- pristine CoSi2(111) terminated by a complete Si–Co–Si triple layer, Si atom (bonded to 3 C and N) of intact adsorbed SiMe3(NMe2), surface concentration Γ = 0.91 nm⁻²: r2SCAN on r2SCAN+rVV10 geometries (remark: the hole is probably overscreened in this small cell) final-state partial charge on Si from Bader analysis, including the charge of the core hole 2.00 e, increase in the adsorbate's Bader electron population with the core hole (an overestimate of the charge transfer) 0.34
- the reaction RuCl2(CO)3* + H* → RuCl(CO)3* + HCl* on Ru(0001): r2SCAN+rVV10//rev-vdW-DF2 (remark: the same calculation in rev-vdW-DF2 missed its lab check; only an estimate, as no saddle converged) E_act vs. separately adsorbed reactants 1.88 eV
- HfO2 (monoclinic, P21/c), coherent with the (101) plane of the polar phase at +3% biaxial strain, in its own most stable orientation: r2SCAN+rVV10 ECN of Hf 6.7, average bond length of Hf 2.114 angstrom, ECN of O 3.4, average bond length of O 2.111 angstrom
- Si-I, Ni at a substitutional site (Ni_Si), charge -1, spin 1/2, about Cs symmetry, nucleus: Ni with 4 Si at 2.23 to 2.27 Å, part of the defect and with the most spin: r2SCAN on HSE06 geometries (remark: not the lowest state that a search found; the ground state is unsure) Voronoi atomic spin population ρ 0.418 electrons
- In-Ga-O in the amorphous phase (In:Ga at. ratio 3:1), O atom (bonded to 2 In and 1 Ga; 2.62 Å from the defect) at interstitial H (charge +1; as a hydroxyl; nearest metals In at 2.5 Å, In at 2.7 Å, In at 2.7 Å, In at 2.9 Å and In at 3.2 Å): r2SCAN meta-GGA (remark: such values missed their lab check; a learned potential made the glass) ¹⁷O NMR quadrupolar coupling parameter C_Q -2.26 MHz, electric-field-gradient (EFG) asymmetry η 0.69
- the gas-phase reaction Mg(OMe)2 → Mg(OMe) + OMe: CCSD(T)//PBE0-D3(BJ) (remark: not checked against measurements) bond strength as the dissociation enthalpy at T = 298 K 398.9 kJ mol⁻¹
- bixbyite Y2O3, B-for-Y substitution (B_Y), 8a site, CN = 6 (O), d_avg = 2.28 Å: r2SCAN with HSE06 band edges + a polaron self-interaction correction (remark: the host's gap may be too narrow; the carriers probably lie mostly on the host's atoms) (0/+1) charge transition level above the VBM 1.37 eV, (0/+1) charge transition level below the CBM 4.28 eV
- 2H-MoSe2, Si at an interstitial site (Si_i): DD-RSH-CAM (remark: a lower state may be missing; a charge may not be stable; this method missed its lab check) lowest stable charge state -2 e
- the reaction SiFI* → SiI* + F* on Si-terminated Mo3Si(110): RPBE//rev-vdW-DF2 (remark: a lower path, on which other bonds change too, may exist; the barrier may be too low, as DFT didn't follow the whole path) forward activation barrier from the adsorbed reactant 1.09 eV
- thermal ALD cycle TaCl5 → purge → AlH(CH3)2 → purge for Al3Ta on the Al-terminated (110) surface of Al3Ta, doses: 10 Pa for 2 s then 100 Pa for 10 s, with 5 s purges: a mean-field microkinetic model on optB88-vdW//rev-vdW-DF2 (worse than guessing on published processes) (remark: this model missed its lab check; saturation is unsure, as dense layers rebuild the surface; self-limited growth, off the film's composition; the amount may depend on the film's assumed reach; the outcome rests on a by-product's vapour pressure, which is very unsure) net Al gain per ALD cycle at a substrate temperature of 200 °C 2.1 atoms/nm², net Ta gain per ALD cycle at a substrate temperature of 200 °C 3.8 atoms/nm²
- surface step RuH(PF3)2(ads) → RuH(PF3)(ads) + PF3(ads) on CsCl-structured RuSi(110) with mixed Ru/Si termination: harmonic transition-state theory on rev-vdW-DF2 (remark: this method missed its lab check on barriers) decadic logarithm of the forward rate coefficient in s⁻¹ at 200 °C 2.3, decadic logarithm of the forward rate coefficient in s⁻¹ at 300 °C 4.1, decadic logarithm of the forward rate coefficient in s⁻¹ at 400 °C 5.4, log10 of the reverse rate coefficient in s⁻¹ per surface site at 300 °C, for unit coverages of the reacting species 4.7
- 1H-WSe2 monolayer, free-standing, with one top-side Se point vacancy and one Fe atom: RPBE on r2SCAN+rVV10 geometries (remark: the same calculation in r2SCAN+rVV10 missed its lab check) adsorption energy at the most stable site, relative to the isolated atom (positive = bound) 2.96 eV, saddle-point energy for permeation relative to the free atom -0.15 eV, energy of the lowest-energy site referenced to the adatom on the pristine sheet -2.13 eV, energy relative to an adatom on the pristine sheet at the transition state for passing through 0.68 eV
- TaI5 + SiH4 → Ta(SiH3)I4 + HI silylation transition state in the gas phase, singlet pathway: ωB97X-D3(BJ) unsigned imaginary frequency νi 42 1/cm, Hirshfeld partial charge summed over the first reactant's atoms 0.10 e
- defect of charge +2 consisting of holes self-trapped as a peroxide in an amorphous oxide of indium, gallium and zinc in the atomic ratio 10:1:1, charge +2, as a peroxide ion, with O bonded to Zn at 1.92 Å, In at 2.14 Å, and O bonded to In at 2.14 Å, In at 2.30 Å, Zn at 2.48 Å: r2SCAN meta-GGA (remark: a learned potential made the glass) O–O bond length 1.501 angstrom, largest harmonic vibrational wavenumber with only the defect atoms free to move 840 1/cm, mean atoms-in-molecules (AIM) charge of that oxygen -0.69 e
- gas-phase reaction GeF3 → GeF2 + F: PBE0-D3(BJ) Ge-F bond distance to the departing ligand in the reactant complex 1.717 angstrom, total Wiberg-Mayer bond order to the leaving ligand 0.75, relaxed force constant of the bond that breaks 444 N/m, net Bader charge on the leaving group in the reactant -0.68 e, electronic dissociation energy to unrelaxed fragments 294 kJ mol⁻¹
- a stack of amorphous Al2O3 between Pt(111) electrodes, interface 2: HSE06 hybrid DFT (remark: one small model of the interface; run without spin; this method failed its lab check) n-type Schottky barrier height (metal Fermi level to oxide CBM) 2.51 eV